Calculated properties

1. Ir7Sn (Fm-3m): hybrid DFT (HSE06) (remark: doubtful: it includes the strain energy of another functional's geometry) ΔH_f -0.06 eV atom⁻¹
2. Rb5AgO2Se (P4/mmm): MACE-MPA-0 (machine-learned potential) ΔH_f -1.03 eV atom⁻¹
3. barium strontium titanium oxide BaSr3Ti4O12 (Amm2): DFT (PBEsol) ΔH_f -3.26 eV atom⁻¹
4. InGaS3 (R3m): r2SCAN+D3(BJ) ΔH_f -0.73 eV atom⁻¹
5. chromium palladium oxide CrPd2O6 (C2/m), ferromagnetic configuration: r2SCAN+rVV10 ΔH_f -0.98 eV atom⁻¹
6. intermetallic InYZn (P-62m): DFT (PBEsol) ΔH_f -0.48 eV atom⁻¹
7. plutonium silicide PuSi3 (P4/mmm): r2SCAN-L (remark: doubtful: it includes the strain energy of another functional's geometry) ΔH_f -0.30 eV atom⁻¹
8. Si2CAs4 (Aea2): r2SCAN+D4 (remark: doubtful: it includes the strain energy of another functional's geometry) ΔH_f 0.48 eV atom⁻¹
9. Cd7ZnSeTe7 (R3m): vdW-DF2 (remark: doubtful: it includes the strain energy of another functional's geometry) ΔH_f -0.42 eV atom⁻¹
10. Pd9HfPb2 (P-3m1): mBEEF (remark: doubtful: it includes the strain energy of another functional's geometry) ΔH_f -0.52 eV atom⁻¹
11. intermetallic TiNi2Al (P4/mmm): DFT (LDA) ΔH_f -0.55 eV atom⁻¹
12. vanadium germanide VGe2 (Fddd): OFR2 ΔH_f -0.11 eV atom⁻¹
13. GaIn3P2Sb2 (Pm): DFT (LDA) (remark: doubtful: it includes the strain energy of another functional's geometry) ΔH_f -0.10 eV atom⁻¹
14. scandium gallium silicide ScGaSi2 (P-3m1): hybrid DFT (HSE06) ΔH_f -0.29 eV atom⁻¹
15. intermetallic Cu3Ga (Fm-3m): DFT (r2SCAN) ΔH_f -0.09 eV atom⁻¹
16. Ta3TiCr2Pt2 (I4mm): DFT (LDA) (remark: doubtful: it includes the strain energy of another functional's geometry) ΔH_f -0.32 eV atom⁻¹
17. CdSb2 (I4122): DFT (r2SCAN) ΔH_f -0.06 eV atom⁻¹
18. zinc selenide ZnSe, initially R3m: r2SCAN-L ΔH_f -0.79 eV atom⁻¹; vs measured: formation enthalpy -163 kJ/mol
19. intermetallic Cu5Al4 (I4/mmm): PET-MAD-S 1.6 (machine-learned potential) ΔH_f -0.15 eV atom⁻¹
20. hafnium zirconium nitride HfZr2N (Cmc2_1): DFT (LDA) (remark: doubtful: it includes the strain energy of another functional's geometry) ΔH_f -1.23 eV atom⁻¹
21. lithium silver tantalum selenide LiAg2TaSe4 (C2): DFT (r2SCAN) ΔH_f -0.54 eV atom⁻¹
22. Ga5SeS4 (Immm): DFT (PBEsol) ΔH_f -0.44 eV atom⁻¹
23. scandium titanium lead nitride ScTiPbN (P-3m1), P-3m1 atomic arrangement with 17% mixed pairs: hybrid DFT (HSE06) (remark: doubtful: it includes the strain energy of another functional's geometry) ΔH_f -1.12 eV atom⁻¹
24. Mg4STe3 (P3m1): DFT (r2SCAN) ΔH_f -1.16 eV atom⁻¹